{"formula": "clean Rh(111)", "case": "surface Rh atom (bonded to 9 Rh, and to C of the adsorbate; level with the adsorbate-free surface's top heavy atom) beside intact adsorbed RuCp2, θ = 1.01 nm⁻²", "xc": "r2SCAN ΔSCF on r2SCAN+rVV10 geometries", "remark": "its lab check passed, but had no case like this; partly dissociated, with a bond stretched by over 18%; at best metastable, as a reacted form is lower", "BE(Rh 3d5/2) relative to the Fermi edge with single-line experimental calibration [eV]": 307.04, "Rh 3d5/2 chemical shift referenced to the substrate's own Rh 3d5/2 line [eV]": -0.18, "Rh 3d5/2 BE shift from the substrate line (initial-state part only) [eV]": -0.41, "final-state relaxation term in BE(Rh 3d5/2) − BE(substrate Rh 3d5/2) [eV]": 0.23}